Crystal; Symmetry; System; Theory; Density of states within about 0.4 eV of the Fermi level [states/eV per atom]; Spin polarisation near the Fermi level [%]; Net spin moment of the cell [μB]; Largest spin moment on one atom [μB]
FeIn2O4; I41/amd; Cu substituting for Fe, 1 in 4; PBEsol; 0.428; -81.27; 13.19; 3.542